Simulation summary

Formula & Symmetry & Case & Theory & Remark & Result & experimental value \\
\hline
Hf5ZnSb3 & P63/mcm & (10-10) surface & r²SCAN & - & work function Φ 4.2 eV & - \\
Cd$_{2}$ZnTe$_{3}$ & Cc, No. 9 & - & r²SCAN & - & V/N 33 Å^3/atom & - \\
Cu3AsTe4 & I-42m & interstitial B & r2SCAN+rVV10 & with the framework broken & interstitial boron binding energy -1.79 eV & - \\
ordered GeTe$_{0.5}$Se$_{0.5}$ & Pm, No. 6 & chlorine interstitial defect & a hydrogen-like model (on r2SCAN+rVV10's band mass) & a hydrogen-like estimate & acceptor level above the VBM 0.00 eV; deepest defect transition level, from the nearer of the VBM and CBM 0.00 eV & - \\
Sn$_{2}$Sb$_{2}$Te$_{4}$S & P$\bar{3}$m1, No. 164 & - & the study of doping limits (r2SCAN+rVV10, against HSE06's band edges) & - & n-type doping limit below the conduction band minimum 0.42 eV; p-type doping limit above the VBM -0.34 eV; min(n-type doping limit below CBM, p-type doping limit above VBM) -0.34 eV & - \\
(100)-oriented BiInS surface & Pnma, No. 62 & - & r2SCAN+rVV10 & - & semilocal ionization energy 5.87 eV; E$_{vac}$ − E$_{CBM}$ (semilocal DFT) 5.03 eV & - \\
rhombohedral aluminum carbide & - & - & r²SCAN & - & D$_{calc}$ 2.98 g/cm^3; formation energy ΔE$_{cp}$ relative to the most competing phases -220 meV per atom; atomization energy per atom 5.54 eV atom⁻¹ & density 2.95 g/cm³ (hexagonal, 298 K) \\
Cs(NO$_{3}$)$_{2}$ & C2/c, No. 15 & - & r²SCAN & - & calculated bandgap 0.0 eV & - \\
K2HoF5 & Pnma & - & HSE06 & 4f levels left out & calculated smallest direct band-gap energy E$_{g}$,dir 9.35 eV & - \\
perovskite MnVO$_{3}$ & Pnma, No. 62 & - & r2SCAN+U & - & net spin moment 0.0 μ_B/atom & - \\
(001)-oriented Ac$_{5}$Ir$_{2}$O$_{12}$ surface & C2/m, No. 12 & - & r²SCAN & - & E$_{vac}$ − E$_{VBM}$ 5.1 eV & - \\
CrSi2-type WAl$_{2}$ & - & - & r²SCAN & - & net spin moment 0.0 μ_B/atom & - \\
TeSe2O6 & P21/c & - & r2SCAN+rVV10 & - & V/N 16 Å^3/atom & - \\
Sc2Mn3Ir & C2/m & - & r²SCAN & - & largest local moment 3.39 μ_B; μ_0M_s 0.27 T; absolute spin polarisation at the Fermi level 0.00 % & - \\
CoNi$_{7}$Si$_{8}$ & P$\bar{1}$, No. 2 & - & r²SCAN & - & majority-minus-minority spin polarisation of the current 0.00 %; minimum plasma frequency over all directions 3.55 eV; ω$_{p}$ (maximum over directions) 4.30 eV; resistivity–mean free path product 18.6 10⁻¹⁶ Ω m²; ρ × λ (best axis) 16.6 10⁻¹⁶ Ω m²; resistivity–mean free path product along the least favorable axis 20.2 10⁻¹⁶ Ω m² & - \\
Ga2TeS & P3m1 & (0001) surface & band alignment in G0W0 (on r2SCAN's bands) & from the mean of two unlike faces & G0W0 ionization potential 5.72 eV; E$_{vac}$ − E$_{CBM}$ (G0W0, most stable face) 3.98 eV & - \\